Compound	System	Functional	Remark	Result
amorphous In-Ga-Zn oxide (In:Ga:Zn = 3:1:1)	In atom (neighbours O at 2.11, 2.13, 2.16, 2.16, 2.17 and 2.33 Å; nearest metal Zn at 3.11 Å; 2.46 Å from the defect) at interstitial H (charge +1; as a hydroxyl; nearest metals In at 2.4 Å, In at 2.5 Å, In at 2.6 Å, Ga at 3.1 Å and In at 3.1 Å)	HSE06 on r2SCAN geometries	such values missed their lab check, which had only other elements; a learned potential made the glass	quadrupole coupling C_Q of ¹¹⁵In -161 MHz; field-gradient asymmetry η 0.66
a-HfO2 with a surface OH coverage of 6.7 per nm²	MoF6 adsorbed, at a gas pressure of 10 Pa, in a 1.19 nm² simulation cell	transition-state theory on r2SCAN+rVV10	not checked against measurements; includes a rearrangement of the surface; one patch of a glass that a learned potential made	log10 of the equilibrium fractional coverage by the intact molecule, ignoring reactions (250 °C) 0.0
COH* → OH* + C* on Co(0001)	-	optB88-vdW//rev-vdW-DF2	the same calculation in rev-vdW-DF2 missed its lab check	activation barrier from the adsorbed reactant 1.48 eV
amorphous ZrO2 between TiN(001) electrodes with 5.2 more O per nm²	O atom (bonded to 2 Zr at 1.91 to 2.00 Å with an angle of 160°; 4.3 Å into the amorphous ZrO2 from the electrode's outer plane) in a stack	LAK ΔSCF on r2SCAN geometries	atoms' shifts narrowly missed their lab check; one small model of the interface; the shift's zero is unsure by a few tenths of an eV	core-level O 1s binding-energy shift (relative to the mean line 3 to 5.5 Å from the metal in the amorphous ZrO2) -0.43 eV
methylated amorphous SiO2 (a model of SiOCH), with 2.8 Si-CH3 and 1.4 OH per nm²	reaction O-H* + BuCHCH2 → O-(BuCHCH2·H)* (BuCHCH2 = 1-hexene), 1.45 nm² cell, gas at 10 Pa	transition-state theory on r2SCAN+rVV10	this method missed its lab check on sticking probabilities; one patch of a glass that a learned potential made; the slab may have a lower form	Arrhenius activation energy of the reaction from the adsorbed state (250 °C) 1.74 eV; log10 of the prefactor of the reaction from the adsorbed state in s⁻¹ (250 °C) 11.6; log10 of the rate constant of the reaction from the adsorbed state in s⁻¹ (250 °C) -5.2; log10 of the reverse rate constant in s⁻¹ (250 °C) -7.3; log10 of the reaction probability per collision (250 °C) -16.9
amorphous phase of In-Ga-Zn-O with 1:1:4 cation stoichiometry	Zn atom (neighbours O at 1.91 and 1.93 Å; H at 1.64 Å; nearest metal Zn at 2.57 Å; 1.64 Å from the defect) at an O vacancy holding one H (charge -1; as H on metal; the missing O was bonded to 4 Zn; nearest metals Zn at 1.1 Å, Zn at 1.6 Å, Zn at 2.2 Å, Zn at 3.2 Å and Zn at 3.3 Å)	HSE06 ΔSCF on r2SCAN geometries	not checked against measurements; a learned potential made the glass; metals trap two of the electrons, and in HSE06 such forms are almost never as stable as charge +1; includes a lasting rearrangement of the glass; without the cell's charged background, about 0.2 eV higher per unit of positive charge	core-level Zn 2p binding-energy shift (relative to its element's mean in the defect-free film) 0.26 eV
gas-phase reaction Zr(NMe2)3(StBu) → Zr(NMe2)3(SH) + Me2C=CH2	-	PBE0-D3(BJ)	not checked against measurements	reaction enthalpy at 298 K 72.1 kJ/mol; reaction entropy at 298 K and 1 bar 199 J/(mol K)
substitutional Cl on the O site in amorphous Ga-Zn-O (Ga:Zn = 1:2)	E_F at CBM, vs. ½Cl2 and ½O2, original O-site coordination: 1 Ga (1.92 Å) + 3 Zn (1.96, 1.99, 2.09 Å)	r2SCAN	a learned potential made the glass; not checked against measurements; one site in one model; includes a lasting rearrangement of the glass	formation energy (charge +1) 1.14 eV